r2SCAN run on SiO2 [Imma] finished: electron density of states mass = 0.68 m_e, effective density of conduction states at 300 K = 1.4e+19 per cm³, distance to the next conduction band = 0.59 eV, hole mass = 3.0 m_e, hole density of states mass = 4.6 m_e, effective density of valence states at 300 K = 2.5e+20 per cm³
r2SCAN+rVV10 run on Tl3MnPu2Te6 [C2/m, monoclinic] finished: net moment = 1.18 μB per atom
r2SCAN+rVV10 shifted to the HSE06 gap run on AlNb4Te8 [R3m, rhombohedral] finished: refractive index at long wavelengths = 4.00, electronic permittivity = 16.0, refractive index at 589 nm = 3.19, birefringence at long wavelengths = 0.096, birefringence at 589 nm = 0.179, onset of direct absorption at 1 per μm = 0.93 eV
r2SCAN+U run on AlVWO6 [P-31c] finished: Neel temperature = 2.8 K, mean field temperature = 10 K, Curie Weiss temperature = -5.4 K, magnon bandwidth = 2.9 meV, fastest magnon speed = 1.3 km/s, slowest magnon speed = 0.25 km/s
r2SCAN run on Ti8Bi2Sb [C2/m] finished: largest spin moment within a sphere = 1.08 μB
r2SCAN run on TbIr3B2 [P6/mmm, hexagonal] (remark: 4f levels left out) finished: theoretical band gap = 0.00 eV
r2SCAN run on Mn2RuSn [I-4m2, tetragonal] finished: states at the Fermi level = 0.34 per eV per atom
r2SCAN+rVV10 run on IrICl2 [P-1, triclinic] finished: energy of formation = -0.57 eV per atom
r2SCAN run on MnPdAu [Cm, monoclinic] finished: shear modulus = 47.7 GPa, Young's modulus = 129 GPa, Poisson ratio = 0.35, density = 12.6 g/cm³, hydrostatic bulk modulus = 142 GPa, universal anisotropy index = 1.6
r2SCAN run on Ru2AlSi [P4/mmm, tetragonal] finished: mean Bader charge (Ru) = -1.48 e, mean Bader charge (Al) = 2.11 e, mean Bader charge (Si) = 0.84 e
r2SCAN run on Pd3GeAs [Pmc21, orthorhombic] finished: unscreened plasma energy of free electrons = 3.99 eV, least unscreened plasma energy over polarisations = 3.02 eV, lowest plasmon = 14.84 eV, plasmonic quality −ε1/ε2 at 633 nm = 0.24, sunlight absorbed by an opaque piece = 38 %, daylight through a 10 nm film = 26 %
r2SCAN run on B20 OsSi finished: gap slope with pressure = 0.2 meV/GPa, theoretical gap slope with log volume = -0.05 eV, theoretical least direct gap slope with log volume = -0.56 eV, hydrostatic bulk modulus = 224 GPa